When TiAuP (P3) is calculated with r2SCAN+rVV10, the net magnetic moment μ is 0.00 μB/atom.
When hexagonal MoN5Zr3 (No. 193) is calculated with r2SCAN meta-GGA (remark: the magnetic order is undecided), the net magnetic moment μ is 0.00 μB/atom.
When hexagonal B4CoV (No. 191) is calculated with r2SCAN meta-GGA, the net magnetic moment μ is 0.00 μB/atom.
When triclinic NbO4Si (No. 1) is calculated with r2SCAN meta-GGA, the net magnetic moment μ is 0.00 μB/atom.
We ran r2SCAN+rVV10 on cubic AlMoO7P (No. 198) and found that its net magnetic moment μ is 0.00 μB/atom.
We ran r2SCAN meta-GGA on orthorhombic CMnV (No. 33) and found that its net magnetic moment μ is 0.56 μB/atom.
When monoclinic GeO4Si (No. 13) is calculated with r2SCAN meta-GGA, the net magnetic moment μ is 0.00 μB/atom.
When tetragonal HfN4Ti2 (No. 91) is calculated with r2SCAN meta-GGA, the net magnetic moment μ is 0.00 μB/atom.
We ran r2SCAN meta-GGA on scheelite-type yttrium orthoarsenate and found that its net magnetic moment μ is 0.00 μB/atom.
We ran r2SCAN meta-GGA on half-Heusler GeNiZr and found that its net magnetic moment μ is 0.00 μB/atom.
When La2NbO5 (P42/m) is calculated with r2SCAN meta-GGA, the net magnetic moment μ is 0.00 μB/atom.
We ran r2SCAN meta-GGA on monoclinic As2Cu (No. 14) and found that its net magnetic moment μ is 0.00 μB/atom.